Simulation summary

* rutile GeO2 (space group P42/mnm), Rh on Ge's site, charge 0, spin 1/2, about D2h symmetry, nucleus: Ge with 6 O at 1.88 to 1.91 Å, 3.44 Å from the atom with the most spin, mean of 4 alike: r2SCAN on HSE06 geometries ⁷³Ge NQCC (eQV_zz/h) 14.4 MHz, net unpaired spin inside the atomic Voronoi polyhedron 0.000 electrons